First-principles data

Q: What does r2SCAN+rVV10 give for a surface W atom (bonded to H, O and 10 W; 1.2 Å below the adsorbate-free surface's top heavy atom) beside reacted EtSH (split into C2H5S (on W) and H (on W)) on W(110), with half a layer of O in threefold hollows (2×1) (coverage 0.88 per nm²) (remark: other products may be lower)?
A: The bond length d(W-H) is 1.95 Å, the bond length d(W-O) is 2.07 Å, the smallest bonded W–W distance is 2.63 Å and the maximum bond distance r_max(W–W) is 3.22 Å.

Task: estimate the HSE06 ΔSCF on r2SCAN+rVV10 geometries result for a Hf atom (in Cl2Hf; bonded to 2 Cl, and to 3 O of the surface) of the adsorbed product of the step O-H* + O-HfCl3* → (O)2HfCl2* + HCl (earlier: HfCl4 binds at O-H and loses Cl as HCl) on hydroxylated m-HfO2(001) at a bridging OH coverage of 7.6 nm⁻² (coverage 0.95 per nm²) (remark: its lab check passed, but had no case like this; its calibration, in a metal, may not carry over; the product may have lower forms; less sure for a transition metal in a compound).
Answer: BE(Hf 4f7/2) relative to E_vac of the surface prior to adsorption (single-line experimental calibration) 21.65 eV

Q: What does HSE06 give for the O-decorated V_N near the interface between Si3N4 and the polar GaN surfaces (1.4 Å into the GaN from interface 1, the Ga face, (0001), of GaN against Si3N4) (remark: one site in one model; a lower state of another sort isn't counted; not checked against measurements)?
A: The binding energy E_b referenced to an isolated O atom, positive for a bound state, with the defect charge unchanged at -1 is 6.43 eV and the E_bind(O) (isolated-atom reference, exothermic positive, E_F = E_CBM of GaN) is 7.58 eV.

Task: estimate the PBEsol ΔSCF on r2SCAN+rVV10 geometries result for a Cl atom (in ClH2Si; bonded to Si; accepting 2 H bonds from O) of reacted SiH2Cl2 (split into ClH2Si (on O) and Cl (with no bond to the surface)) on AlN(0001), with OH on three in four of the top Al atoms and H2O on the rest (coverage 1.00 per nm²) (remark: its lab check passed, but had no case like this; the slab has an unscreened polarization field; the surface is metastable, as it has a lower form; the slab's own field lowers the top's lines by roughly 0.55 eV against the substrate's; other products may be lower).
Answer: BE(Cl 2p3/2) relative to E_vac of the surface prior to adsorption (single-line experimental calibration) 204.35 eV

Q: What does r2SCAN give for c-SrTiO3:Sb (Pm-3m) with Sb_Ti on 12.5% of Ti sites, 2.1×10²¹ cm⁻³ (periodic array of neutral dopants, at the undoped r2SCAN lattice, no spin-orbit coupling) (remark: not checked against measurements; forms that distort the whole host were lower)?
A: The VBM energy of the doped crystal relative to the pristine VBM, after alignment at the host cores is -0.201 eV, the spectral weight retained by the valence band edge is 99 %, the percentage contribution of antimony to the valence band maximum (VBM) is 0.0 %, the host-core-aligned shift of the conduction band minimum (CBM) with doping is 0.190 eV, the remaining spectral weight at the bottom of the conduction band is 72 % and the CBM weight on Sb is 0.1 %.

Task: estimate the CCSD(T)//ωB97X-D3(BJ) result for the gas-phase dissociation BH(tBu)2 → B(tBu)2 + H (remark: not checked against measurements).
Answer: bond dissociation energy at 0 K 4.38 eV

Q: What does optB88-vdW//rev-vdW-DF2 give for the elementary step HCHO* → CH2* + O* on Cl-covered Mo(110) with 8.9 preadsorbed Cl atoms per nm² (1.12 nm² cell) (remark: not checked against measurements; the layer rearranges into a higher form than its reference, and a lower one may exist)?
A: The ΔE_rxn (species adsorbed separately) is -1.26 eV.

Task: estimate the r2SCAN result for bismuth diffusion via vacancies in ScAl3 (space group Pm-3m) (on Al's site, paired with a vacancy of Al) (remark: this method missed its lab check).
Answer: activation energy for diffusion with a frozen-in vacancy concentration 0.68 eV